Simulation summary

Calculations on Sb(0001) [R-3m] on top of TbHg(110) [Pm-3m], lattice match 3 with r2SCAN+rVV10 yield a work of separation (WoS) of 1.23 J/m2, a shortest interatomic distance across the interface of 2.84 angstrom and an interfacial contact potential of 0.710 eV.